DD-RSH-CAM run on ordered Ga0.25Al0.75N [No. 8], Si_Al, at (0.5, 0, 0.5), Wyckoff 2a finished: (0/+) level relative to the valence band maximum = 5.60 eV, (0/+) level's depth below the conduction band minimum = 0.05 eV
HSE06 hybrid DFT run on AgZnVO4 [No. 82], Zn_V finished: (−/0) level relative to the valence band maximum = 1.63 eV, (−/0) level's depth below the conduction band minimum = 2.13 eV, (2−/−) level relative to the valence band maximum = 1.94 eV, (2−/−) level's depth below the conduction band minimum = 1.82 eV, (3−/2−) level relative to the valence band maximum = 3.10 eV, (3−/2−) level's depth below the conduction band minimum = 0.67 eV
HSE06 hybrid DFT run on CuGaTeS [No. 9], F_S finished: (−/+) level relative to the valence band maximum = 0.86 eV, (−/+) level's depth below the conduction band minimum = 0.76 eV
r2SCAN with HSE06 band edges run on stannite-type CuZn2GaSe4, Fe_Zn (remark: further charges may be stable) finished: (0/+) level relative to the valence band maximum = 0.51 eV, (0/+) level's depth below the conduction band minimum = 1.29 eV, (−/0) level relative to the valence band maximum = 1.79 eV, (−/0) level's depth below the conduction band minimum = 0.01 eV
HSE06 hybrid DFT run on Zr2N2Se [No. 194], Zr_i finished: (3+/4+) level relative to the valence band maximum = 0.43 eV, (3+/4+) level's depth below the conduction band minimum = 0.72 eV, (2+/3+) level relative to the valence band maximum = 0.81 eV, (2+/3+) level's depth below the conduction band minimum = 0.34 eV
HSE06 hybrid DFT run on Li4InAsO6 [No. 5], Va_In (remark: further charges may be stable) finished: (+/2+) level relative to the valence band maximum = 1.20 eV, (+/2+) level's depth below the conduction band minimum = 3.69 eV, (0/+) level relative to the valence band maximum = 1.46 eV, (0/+) level's depth below the conduction band minimum = 3.44 eV, (3−/0) level relative to the valence band maximum = 1.81 eV, (3−/0) level's depth below the conduction band minimum = 3.08 eV
r2SCAN with HSE06 band edges run on CuZnGaSe3 [No. 8], F_Se, at (0.5, 0, 0.76), Wyckoff 2a finished: (−/+) level relative to the valence band maximum = 0.94 eV, (−/+) level's depth below the conduction band minimum = 0.25 eV
r2SCAN with HSE06 band edges run on KErO2 [No. 166], K_Er (remark: further charges may be stable; 4f levels left out) finished: (2−/−) level relative to the valence band maximum = 1.78 eV, (2−/−) level's depth below the conduction band minimum = 3.86 eV
HSE06 hybrid DFT run on HfI4 [No. 15], Va_I, 8f site at (0.05, 0.37, 0.12) finished: (0/+) level relative to the valence band maximum = 1.91 eV, (0/+) level's depth below the conduction band minimum = 0.96 eV, (−/0) level relative to the valence band maximum = 2.62 eV, (−/0) level's depth below the conduction band minimum = 0.24 eV
HSE06 hybrid DFT run on La2YRhO6 [No. 14], Mg_La finished: (−/0) level relative to the valence band maximum = 0.48 eV, (−/0) level's depth below the conduction band minimum = 3.15 eV
r2SCAN with HSE06 band edges run on La2ScAlO6 [No. 14], N_O, 4e Wyckoff site, (x, y, z) = (0.33, 0.23, 0.04) (remark: further charges may be stable) finished: (2+/3+) level relative to the valence band maximum = 1.18 eV, (2+/3+) level's depth below the conduction band minimum = 4.73 eV, (0/2+) level relative to the valence band maximum = 1.45 eV, (0/2+) level's depth below the conduction band minimum = 4.45 eV, (−/0) level relative to the valence band maximum = 2.10 eV, (−/0) level's depth below the conduction band minimum = 3.81 eV
r2SCAN meta-GGA run on cubic GaP, O_P–Mg_Ga complex finished: (−/0) level relative to the valence band maximum = 1.35 eV, (2−/−) level relative to the valence band maximum = 1.56 eV
r2SCAN+rVV10 with HSE06 band edges run on alpha-TiNBr [Pmmn], Br on N's site (remark: further charges may be stable) finished: (+/2+) level relative to the valence band maximum = 1.56 eV, (+/2+) level's depth below the conduction band minimum = 0.04 eV, (0/+) level's depth below the conduction band minimum = 0.01 eV
r2SCAN+rVV10 with HSE06 band edges run on CuC2N3 [No. 63], Va_Cu finished: (−/0) level relative to the valence band maximum = 1.39 eV, (−/0) level's depth below the conduction band minimum = 2.01 eV
r2SCAN with HSE06 band edges run on CaLu2O4 [No. 62], H_i (remark: further charges may be stable) finished: (−/+) level relative to the valence band maximum = 3.31 eV, (−/+) level's depth below the conduction band minimum = 2.04 eV
HSE06 hybrid DFT run on CdGeAsP [Cc], Li on Cd's site finished: (−/0) level relative to the valence band maximum = 0.01 eV, (−/0) level's depth below the conduction band minimum = 1.01 eV
HSE06 hybrid DFT run on hexagonal GaN, Ru_i (remark: further charges may be stable) finished: (2+/3+) level relative to the valence band maximum = 0.03 eV, (2+/3+) level's depth below the conduction band minimum = 3.17 eV, (0/2+) level relative to the valence band maximum = 2.63 eV, (0/2+) level's depth below the conduction band minimum = 0.56 eV
HSE06 hybrid DFT run on chalcopyrite AgGaS2, Co_Ga finished: (−/0) level relative to the valence band maximum = 0.31 eV, (−/0) level's depth below the conduction band minimum = 1.94 eV
r2SCAN meta-GGA run on beta-Si3N4, P_Si finished: (−/+) level relative to the valence band maximum = 3.34 eV
HSE06 hybrid DFT run on RbNa2BO3 [No. 59], N_O, 4f position, fractional coordinates 0.54, 0.25, 0.66 (remark: further charges may be stable) finished: (−/0) level relative to the valence band maximum = 3.12 eV, (−/0) level's depth below the conduction band minimum = 1.73 eV
HSE06 hybrid DFT run on YBO2Se [Cmc21], F on O's site, site 4a at 0 0.12 0.52 finished: (0/+) level relative to the valence band maximum = 2.80 eV, (0/+) level's depth below the conduction band minimum = 0.48 eV, (−/0) level relative to the valence band maximum = 2.94 eV, (−/0) level's depth below the conduction band minimum = 0.34 eV
r2SCAN with HSE06 band edges run on MgCd3O4 [P-43m], Mg vacancy (remark: further charges may be stable) finished: (2+/3+) level relative to the valence band maximum = 0.42 eV, (2+/3+) level's depth below the conduction band minimum = 1.41 eV, (+/2+) level relative to the valence band maximum = 0.89 eV, (+/2+) level's depth below the conduction band minimum = 0.94 eV, (2−/+) level relative to the valence band maximum = 1.15 eV, (2−/+) level's depth below the conduction band minimum = 0.68 eV
HSE06 hybrid DFT run on Ba2ZnSb2 [No. 72], C_Sb (remark: further charges may be stable) finished: (+/2+) level relative to the valence band maximum = 0.05 eV, (+/2+) level's depth below the conduction band minimum = 0.75 eV, (−/+) level relative to the valence band maximum = 0.52 eV, (−/+) level's depth below the conduction band minimum = 0.28 eV
HSE06 hybrid DFT run on h-BN, C_N–Be_B complex finished: (0/+) level relative to the valence band maximum = 0.26 eV, (0/+) level's depth below the conduction band minimum = 5.29 eV, (−/0) level relative to the valence band maximum = 1.87 eV, (−/0) level's depth below the conduction band minimum = 3.68 eV, (2−/−) level relative to the valence band maximum = 3.49 eV, (2−/−) level's depth below the conduction band minimum = 2.06 eV